Simulation summary

rev-vdW-DF2 run on surface reaction MoOCl2(a) → MoCl2(a) + O(a) on the Si termination of hexagonal MoSi2(10-11) finished: Mo-O distance in the transition state (breaking bond) = 2.75 Å, magnitude of the transition state's imaginary frequency (rigid slab) = 122 cm-1, net Bader charge on the adsorbate in the transition state = -1.98 e, zero-point correction to the forward barrier = -0.02 eV
DFT-PBEsol run on copper (space group Fm-3m, cubic), adsorbed atomic O on the (111) surface, surface: vicinal (332) (unreconstructed), step: B (close-packed, triangular microfacet), terrace width: 11.7 Å, coverage: 1 O/7.6 Å of step, site: mid-terrace fcc hollow, coordination: 3 Cu_terrace finished: height above the unrelaxed terrace = 1.11 Å, shortest O-Cu distance = 1.87 Å
ωB97M-V//r2SCAN+rVV10 run on amorphous HfO2 film surface with an areal OH density of 6.7/nm², reaction O-[C8H11O2Si]* + Hf(NMe2)4 → O-Hf(NMe2)3* + [C8H11O2Si]NMe2* (Hf(NMe2)4 = tetrakis(dimethylamido)hafnium) at a full inhibitor layer of trimethoxy(phenyl)silane (bound by SiPh(OMe)3 + H* → SiC8H11O2* + CH4O; 2.5 per nm²), 1.19 nm² supercell (remark: not checked against measurements; from a constrained structure, not a true saddle; one patch of a glass that a learned potential made) finished: transition-state energy (relative to the separated reactants) = 3.05 eV, activation barrier (from the adsorbed state) = 4.03 eV
hybrid DFT (HSE06) run on diamond cubic Si (space group Fd-3m), interstitial C next to interstitial N, charge 0, spin 1/2, about Cs symmetry, nucleus: N with 3 Si at 1.72 to 1.77 Å, part of the defect, 2.56 Å from the atom with the most spin finished: principal ¹⁴N hyperfine value (smallest in size) = -0.64 MHz, principal ¹⁴N hyperfine value (middle in size) = -1.07 MHz, principal ¹⁴N hyperfine value (largest in size) = -1.44 MHz, core-polarization part of the isotropic ¹⁴N hyperfine coupling = 0.22 MHz